V<sub>Zr</sub><sup>×</sup> (site 2 of 4) in Zr<sub>5</sub>HfN<sub>3</sub> [Cmmm, no. 65] (36-atom cell, μ<sub>i</sub> = μ<sub>i</sub>(pure element)) was studied in PET-OMat-S (machine-learned potential), where its ΔE<sub>f</sub> equals 3.62 eV.

Within hybrid DFT (HSE06), V<sub>N</sub><sup>×</sup> (site 2 of 2) in In<sub>6</sub>N<sub>2</sub>PAs<sub>3</sub> [P1, no. 1] (24-atom cell, μ<sub>i</sub> = μ<sub>i</sub>(pure element)) (remark: doubtful: it includes the strain energy of another functional's geometry) is found to have a ΔE<sub>f</sub> of 0.45 eV.

Within PET-OMAD-S (machine-learned potential), Si<sub>Sn</sub><sup>×</sup> (site 1 of 7) in Sn<sub>7</sub>SiGe<sub>8</sub> [P1, no. 1] (32-atom cell, μ<sub>i</sub> = μ<sub>i</sub>(pure element)) is found to have a ΔE<sub>f</sub> of 0.33 eV.

Within DFT (r2SCAN), a neutral O interstitial in Sc3In3Al2N8 [P3m1] (32-atom cell, from the pure elements) is found to have a ΔE<sub>f</sub> of 0.27 eV.